{"formula": "cubic Rb₂TlRhCl₆", "sg": "No. 225", "xc": "r2SCAN+rVV10", "m_e* [m0]": 0.51}